When Ga2MgSi2 (space group I4/mmm) is calculated with GGA-PBEsol, the ΔEf is 0.15 eV/atom.

We ran rev-vdW-DF2 on Zr2IClBr4 (space group Pm) and found that its ΔEf is -1.66 eV/atom.